| Crystal | Symmetry | System | Theory | Remark | Lowest plasmon resonance energy (max-conductivity or avg. polarization) [eV] |
|---|---|---|---|---|---|
| hexagonal palladium monotelluride | - | wavelength: 800, thickness: 10 | PBEsol, for the best-conducting or the mean polarisation | above a zero of ε1 at 3.08 eV that is too damped to count | 10.53 |
| Ti<sub>4</sub>CoAg | P4/mmm, no. 123 | - | r2SCAN, for the best-conducting or the mean polarisation | above a zero of ε1 at 0.45 eV that is too damped to count | 12.46 |
| Sc<sub>2</sub>SbTe | P6<sub>3</sub>/mmc, no. 194 | - | r2SCAN, for the best-conducting or the mean polarisation | above a zero of ε1 at 0.95 eV that is too damped to count | 15.99 |
| Nb<sub>2</sub>Ni<sub>5</sub> | Ibam, no. 72 | - | r2SCAN, for the best-conducting or the mean polarisation | above a zero of ε1 at 0.66 eV that is too damped to count | 15.83 |
| Y10Sn3Te3 | P-62m | - | r2SCAN+rVV10, for the best-conducting or the mean polarisation | above a zero of ε1 at 0.90 eV that is too damped to count | 14.41 |
| SrBi<sub>2</sub> | C2/m, no. 12 | - | r2SCAN+rVV10, for the best-conducting or the mean polarisation | - | 11.33 |
| Y2AuAl | Amm2 | - | r2SCAN, for the best-conducting or the mean polarisation | above a zero of ε1 at 3.38 eV that is too damped to count | 12.72 |
| PrMo<sub>2</sub>Si<sub>2</sub>C | P4/mmm, no. 123 | - | r2SCAN+rVV10, for the best-conducting or the mean polarisation | above a zero of ε1 at 1.11 eV that is too damped to count | 17.44 |
| Os<sub>3</sub>Si<sub>7</sub> | Im-3m, no. 229 | - | r2SCAN, for the best-conducting or the mean polarisation | above a zero of ε1 at 1.85 eV that is too damped to count | 21.53 |
| V6C5 | P3112 | - | r2SCAN, for the best-conducting or the mean polarisation | above a zero of ε1 at 1.25 eV that is too damped to count | 12.41 |
| LiCa<sub>3</sub>Sb | Cmcm, no. 63 | - | r2SCAN, for the best-conducting or the mean polarisation | above a zero of ε1 at 2.16 eV that is too damped to count | 10.37 |
| V<sub>6</sub>Fe<sub>7</sub> | R-3m, no. 166 | - | r2SCAN, for the best-conducting or the mean polarisation | above a zero of ε1 at 0.55 eV that is too damped to count | 10.41 |
| TiW<sub>3</sub> | Immm, no. 71 | - | r2SCAN, for the best-conducting or the mean polarisation | above a zero of ε1 at 2.60 eV that is too damped to count | 15.51 |
| HoNiCu<sub>4</sub> | Cmmm, no. 65 | - | r2SCAN, for the best-conducting or the mean polarisation | above a zero of ε1 at 7.92 eV that is too damped to count | 12.95 |
| Zr<sub>3</sub>SiC | Cmcm, no. 63 | - | r2SCAN, for the best-conducting or the mean polarisation | above a zero of ε1 at 1.30 eV that is too damped to count | 17.84 |
| Mo<sub>12</sub>NiSi<sub>3</sub> | Fm-3, no. 202 | - | r2SCAN, for the best-conducting or the mean polarisation | above a zero of ε1 at 0.26 eV that is too damped to count | 23.02 |